First-principles data

BaAu2O4 (I4_1/a, no. 88) by r2SCAN => m*_pol (electron) 5.8 m_e
RhPS (P2_13, no. 198) by r2SCAN => m*_pol (electron) 1.6 m_e
SrAgBiS3 (P2_1/m, no. 11) by r2SCAN+rVV10 and r2SCAN => m*_pol (electron) 0.61 m_e
yttrium oxyfluoride (Pbca, no. 61) by r2SCAN => m*_pol (electron) 6.8 m_e
HfO2 (Pca21) by r2SCAN => m*_pol (electron) 5.4 m_e
BaAsSe3 (P2_1/c, no. 14) by r2SCAN+rVV10 and r2SCAN => m*_pol (electron) 4.2 m_e
ordered Ba0.5Ca0.5O2 (P-1, no. 2) by r2SCAN => m*_pol (electron) 1.8 m_e
CaAl2Sb2O7 (R32, no. 155) by r2SCAN => m*_pol (electron) 2.8 m_e, polaronic hole mass 7.1 m_e
PbZr3O4F6 (Fm-3m, no. 225) by r2SCAN => m*_pol (electron) 5.0 m_e
ordered SnSe0.75S0.25 (Pm, no. 6) by r2SCAN+rVV10 and r2SCAN => m*_pol (electron) 0.26 m_e
Cu2CdO4 (I4_1/a, no. 88) by r2SCAN => m*_pol (electron) 2.3 m_e
Sc2Te5O13 (P-1, no. 2) by r2SCAN+rVV10 and r2SCAN => m*_pol (electron) 3.5 m_e
sodium tetrafluoroantimonate (P2_1/c, no. 14) by r2SCAN+rVV10 and r2SCAN => m*_pol (electron) 5.4 m_e